crystal; space group; case; method; remark; result
β-calcium pentafluoroaluminate(011) surface; -; terminated by half a layer of F, with F beneath, from the bulk band edges; DFT-HSE06; -; E_vac − E_VBM 10.90 eV
double perovskite YSr₂SbO₆; -; F_O center, Wyckoff position 4e at (0.19, 0.02, 0.27); r²SCAN with HSE06 band edges; -; "charge-state transition level (-/+) referenced to the VBM 4.29 eV; charge-state transition level (-/+) under the CBM 1.49 eV"
HfO2; Pca21; Ag on Hf's site; DFT-HSE06; -; "zero-phonon line energy E_ZPL for capture of an electron by the defect with charge -2 3.23 eV; reorganisation energy λ for electron capture by a centre of charge -2 1.08 eV; average phonon energy ⟨ħω⟩ for electron trapping at a defect of charge -2 66 meV; lower limit of the Huang-Rhys parameter for electron capture at q = -2 16.2; classical barrier for nonradiative electron capture in the -2 charge state 1.08 eV; vertical emission energy for radiative electron capture by the -2 state 2.15 eV"
BiSrO₂Br(101) surface; Cmcm; BiSrO2Br-terminated, with BiSrO2Br beneath, from the bulk band edges; DFT-r2SCAN; -; conduction band minimum below the vacuum level 1.51 eV
Bi₂Ca₄O; I4/mmm; Tm_Ca center, 4c site (0, 0.5, 0); DFT-HSE06; 4f levels left out; "charge-state transition level (0/+) referenced to the VBM 1.43 eV; charge-state transition level (0/+) under the CBM 0.00 eV"
NaHSeO4; P21/c; (10-2) surface, ending in half a plane of O over H, from the bulk band edges; DFT-r2SCAN; -; E_vac − E_VBM 8.42 eV
ZrGa₂Ba₃O₈(01-12) surface; P-3m1; terminated by O (out of BaO₂), with BaO and Ga beneath, from the bulk band edges; DFT-r2SCAN; -; E_vac − E_VBM 5.47 eV
Mg2InPN4; Pmn21; Al on Mg's site; r²SCAN with HSE06 band edges; -; "charge-state transition level (0/+) referenced to the VBM 3.17 eV; charge-state transition level (0/+) under the CBM 0.05 eV"